bixbyite In2O3 (space group Ia-3, cubic), H_i-Zn_In pair, most stable geometry for each charge state | HSEsol (remark: not checked against measurements) | lowest principal value of the force dipole tensor at defect charge q = 0 (positive when it dilates the crystal): -4.6 eV | intermediate eigenvalue of the elastic dipole tensor in charge state 0 (positive for lattice expansion): -2.4 eV | highest principal component of the elastic dipole tensor, P_max (charge state 0, positive for expansion of the host): 1.1 eV
ferroelectric orthorhombic HfO2, Sr_Hf-Sc_Hf pair, most stable geometry for each charge state | HSE06 (remark: not checked against measurements) | lowest principal value of the force dipole tensor at defect charge q = -1, Fermi level at the top of the valence band (positive when it dilates the crystal): 13.9 eV | second-largest principal value of the elastic dipole tensor P_ij at q = -1 with the Fermi level at the valence band edge (positive sign for expansion): 19.4 eV | largest principal value of the elastic dipole tensor in charge state -1 with the Fermi level at the VBM (positive for lattice expansion): 25.1 eV
hafnon (HfSiO4), point defect Co_i, in the lowest-energy configuration along its migration path | DD-r2SCAN (remark: a rival form or path lies close; the supercell may bias an open shell's anisotropy; not checked against measurements) | lowest principal value of the force dipole tensor at defect charge q = 0 (positive when it dilates the crystal): 5.7 eV | intermediate eigenvalue of the elastic dipole tensor in charge state 0 (positive for lattice expansion): 9.8 eV | highest principal component of the elastic dipole tensor, P_max (charge state 0, positive for expansion of the host): 16.9 eV
GaN, Zn_Ga-Be_Ga pair, most stable geometry for each charge state | DD-r2SCAN (remark: the pair may not be bound; not checked against measurements) | lowest principal value of the force dipole tensor at defect charge q = -2, Fermi level at the top of the valence band (positive when it dilates the crystal): -7.6 eV | second-largest principal value of the elastic dipole tensor P_ij at q = -2 with the Fermi level at the valence band edge (positive sign for expansion): -6.8 eV | largest principal value of the elastic dipole tensor in charge state -2 with the Fermi level at the VBM (positive for lattice expansion): -1.6 eV
4H-SiC, Si_C-B_C pair, most stable geometry for each charge state | DD-r2SCAN (remark: not checked against measurements) | lowest principal value of the force dipole tensor at defect charge q = -1, Fermi level at the top of the valence band (positive when it dilates the crystal): 28.1 eV | second-largest principal value of the elastic dipole tensor P_ij at q = -1 with the Fermi level at the valence band edge (positive sign for expansion): 29.5 eV | largest principal value of the elastic dipole tensor in charge state -1 with the Fermi level at the VBM (positive for lattice expansion): 34.1 eV
α-Al2O3, Cu_i-Mg_Al pair, most stable geometry for each charge state | r²SCAN (remark: not checked against measurements) | lowest principal value of the force dipole tensor at defect charge q = 0 (positive when it dilates the crystal): 18.2 eV | intermediate eigenvalue of the elastic dipole tensor in charge state 0 (positive for lattice expansion): 18.2 eV | highest principal component of the elastic dipole tensor, P_max (charge state 0, positive for expansion of the host): 27.7 eV
fluorite CaF2, V_F-Y_Ca pair, most stable geometry for each charge state | HSE06 (remark: the supercell may bias an open shell's anisotropy; not checked against measurements) | lowest principal value of the force dipole tensor at defect charge q = -1, Fermi level at the top of the valence band (positive when it dilates the crystal): 4.7 eV | second-largest principal value of the elastic dipole tensor P_ij at q = -1 with the Fermi level at the valence band edge (positive sign for expansion): 5.1 eV | largest principal value of the elastic dipole tensor in charge state -1 with the Fermi level at the VBM (positive for lattice expansion): 5.2 eV
diamond cubic Si (space group Fd-3m), In on Si's site next to Zn on Si's site, in its lowest form at each charge | DD-r2SCAN | lowest principal value of the force dipole tensor at defect charge q = 0 (positive when it dilates the crystal): -0.5 eV | intermediate eigenvalue of the elastic dipole tensor in charge state 0 (positive for lattice expansion): 9.1 eV | highest principal component of the elastic dipole tensor, P_max (charge state 0, positive for expansion of the host): 15.8 eV
C (space group Fd-3m, cubic), O_C-Be_C pair, most stable geometry for each charge state | r²SCAN | lowest principal value of the force dipole tensor at defect charge q = -1, Fermi level at the top of the valence band (positive when it dilates the crystal): 6.0 eV | second-largest principal value of the elastic dipole tensor P_ij at q = -1 with the Fermi level at the valence band edge (positive sign for expansion): 9.4 eV | largest principal value of the elastic dipole tensor in charge state -1 with the Fermi level at the VBM (positive for lattice expansion): 32.4 eV
argutite (GeO2), point defect Pt_i, in the lowest-energy configuration along its migration path | HSE06 (remark: not checked against measurements) | lowest principal value of the force dipole tensor at defect charge q = +2, Fermi level at the top of the valence band (positive when it dilates the crystal): 33.2 eV | second-largest principal value of the elastic dipole tensor P_ij at q = +2 with the Fermi level at the valence band edge (positive sign for expansion): 35.6 eV | largest principal value of the elastic dipole tensor in charge state +2 with the Fermi level at the VBM (positive for lattice expansion): 47.4 eV
c-BAs, V_B-La_B pair, in the lowest-energy configuration along its migration path | r²SCAN (remark: not checked against measurements) | lowest principal value of the force dipole tensor at defect charge q = -3, Fermi level at the top of the valence band (positive when it dilates the crystal): 9.3 eV | second-largest principal value of the elastic dipole tensor P_ij at q = -3 with the Fermi level at the valence band edge (positive sign for expansion): 33.7 eV | largest principal value of the elastic dipole tensor in charge state -3 with the Fermi level at the VBM (positive for lattice expansion): 34.3 eV
monoclinic ZrO2 (space group P21/c), Y on Zr's site next to interstitial F, in its lowest form at each charge | HSE06 (remark: not checked against measurements) | lowest principal value of the force dipole tensor at defect charge q = -2, Fermi level at the top of the valence band (positive when it dilates the crystal): 6.8 eV | second-largest principal value of the elastic dipole tensor P_ij at q = -2 with the Fermi level at the valence band edge (positive sign for expansion): 9.8 eV | largest principal value of the elastic dipole tensor in charge state -2 with the Fermi level at the VBM (positive for lattice expansion): 16.0 eV
GaAs, H_i-Mg_Ga pair, most stable geometry for each charge state | DD-r2SCAN | lowest principal value of the force dipole tensor at defect charge q = 0 (positive when it dilates the crystal): 5.8 eV | intermediate eigenvalue of the elastic dipole tensor in charge state 0 (positive for lattice expansion): 8.4 eV | highest principal component of the elastic dipole tensor, P_max (charge state 0, positive for expansion of the host): 8.4 eV
cubic BN, point defect Br_i, in the lowest-energy configuration along its migration path | PBEsol (remark: not checked against measurements) | lowest principal value of the force dipole tensor at defect charge q = +1, Fermi level at the top of the valence band (positive when it dilates the crystal): 43.1 eV | second-largest principal value of the elastic dipole tensor P_ij at q = +1 with the Fermi level at the valence band edge (positive sign for expansion): 46.7 eV | largest principal value of the elastic dipole tensor in charge state +1 with the Fermi level at the VBM (positive for lattice expansion): 77.2 eV
ZnO, N_O-Al_Zn pair, most stable geometry for each charge state | DD-r2SCAN (remark: not checked against measurements) | lowest principal value of the force dipole tensor at defect charge q = 0 (positive when it dilates the crystal): -3.4 eV | intermediate eigenvalue of the elastic dipole tensor in charge state 0 (positive for lattice expansion): -3.2 eV | highest principal component of the elastic dipole tensor, P_max (charge state 0, positive for expansion of the host): -3.0 eV
alpha-quartz SiO2 (space group P3221), C on O's site next to Hf on Si's site, in its lowest form at each charge | DD-r2SCAN (remark: depends on the cell's size; the supercell may bias an open shell's anisotropy; not checked against measurements) | lowest principal value of the force dipole tensor at defect charge q = +1, Fermi level at the top of the valence band (positive when it dilates the crystal): -16.0 eV | second-largest principal value of the elastic dipole tensor P_ij at q = +1 with the Fermi level at the valence band edge (positive sign for expansion): 5.0 eV | largest principal value of the elastic dipole tensor in charge state +1 with the Fermi level at the VBM (positive for lattice expansion): 19.1 eV
AlN, Zn_Al-Mg_Al pair, most stable geometry for each charge state | DD-r2SCAN (remark: not checked against measurements) | lowest principal value of the force dipole tensor at defect charge q = -1, Fermi level at the top of the valence band (positive when it dilates the crystal): 1.7 eV | second-largest principal value of the elastic dipole tensor P_ij at q = -1 with the Fermi level at the valence band edge (positive sign for expansion): 18.1 eV | largest principal value of the elastic dipole tensor in charge state -1 with the Fermi level at the VBM (positive for lattice expansion): 18.4 eV
rhombohedral perovskite AlLaO3, V_O-Cl_O pair, in the lowest-energy configuration along its migration path | r²SCAN (remark: rough, as the host's stress is far from linear; the pair may not be bound; a rival form or path lies close; not checked against measurements) | lowest principal value of the force dipole tensor at defect charge q = +3, Fermi level at the top of the valence band (positive when it dilates the crystal): 16.8 eV | second-largest principal value of the elastic dipole tensor P_ij at q = +3 with the Fermi level at the valence band edge (positive sign for expansion): 18.4 eV | largest principal value of the elastic dipole tensor in charge state +3 with the Fermi level at the VBM (positive for lattice expansion): 27.1 eV
ordered Hf0.5Zr0.5O2 (space group Pc, monoclinic), Sr_Hf-La_Zr pair, ordered alloy, lowest-energy configuration for each charge state | HSE06 (remark: not checked against measurements) | lowest principal value of the force dipole tensor at defect charge q = -1, Fermi level at the top of the valence band (positive when it dilates the crystal): 27.3 eV | second-largest principal value of the elastic dipole tensor P_ij at q = -1 with the Fermi level at the valence band edge (positive sign for expansion): 41.1 eV | largest principal value of the elastic dipole tensor in charge state -1 with the Fermi level at the VBM (positive for lattice expansion): 49.2 eV
sinoite (Si2N2O), C_N-B_Si pair, most stable geometry for each charge state | HSE06 (remark: the supercell may bias an open shell's anisotropy; not checked against measurements) | lowest principal value of the force dipole tensor at defect charge q = -1, Fermi level at the top of the valence band (positive when it dilates the crystal): -3.5 eV | second-largest principal value of the elastic dipole tensor P_ij at q = -1 with the Fermi level at the valence band edge (positive sign for expansion): -1.8 eV | largest principal value of the elastic dipole tensor in charge state -1 with the Fermi level at the VBM (positive for lattice expansion): 0.5 eV
GaP, V_Ga-N_P pair, most stable geometry for each charge state | r²SCAN (remark: not checked against measurements) | lowest principal value of the force dipole tensor at defect charge q = -2, Fermi level at the top of the valence band (positive when it dilates the crystal): -19.7 eV | second-largest principal value of the elastic dipole tensor P_ij at q = -2 with the Fermi level at the valence band edge (positive sign for expansion): -13.9 eV | largest principal value of the elastic dipole tensor in charge state -2 with the Fermi level at the VBM (positive for lattice expansion): -6.2 eV
zinc-blende ZnS, V_Zn-Li_Zn pair, in the lowest-energy configuration along its migration path | PBEsol (remark: the pair may not be bound; not checked against measurements) | lowest principal value of the force dipole tensor at defect charge q = -3, Fermi level at the top of the valence band (positive when it dilates the crystal): -5.0 eV | second-largest principal value of the elastic dipole tensor P_ij at q = -3 with the Fermi level at the valence band edge (positive sign for expansion): -4.6 eV | largest principal value of the elastic dipole tensor in charge state -3 with the Fermi level at the VBM (positive for lattice expansion): -4.5 eV
β-Ga2O3 (space group C2/m, monoclinic), Zn_Ga-Li_Ga pair, most stable geometry for each charge state | HSE06 (remark: the supercell may bias an open shell's anisotropy; not checked against measurements) | lowest principal value of the force dipole tensor at defect charge q = 0 (positive when it dilates the crystal): -1.2 eV | intermediate eigenvalue of the elastic dipole tensor in charge state 0 (positive for lattice expansion): 7.0 eV | highest principal component of the elastic dipole tensor, P_max (charge state 0, positive for expansion of the host): 17.2 eV
zinc-blende Si0.5Ge0.5, point defect Au_Si, ordered alloy, lowest-energy configuration for each charge state | DD-r2SCAN (remark: the spin is unsure; not checked against measurements) | lowest principal value of the force dipole tensor at defect charge q = +1, Fermi level at the top of the valence band (positive when it dilates the crystal): -1.7 eV | second-largest principal value of the elastic dipole tensor P_ij at q = +1 with the Fermi level at the valence band edge (positive sign for expansion): -1.7 eV | largest principal value of the elastic dipole tensor in charge state +1 with the Fermi level at the VBM (positive for lattice expansion): 11.7 eV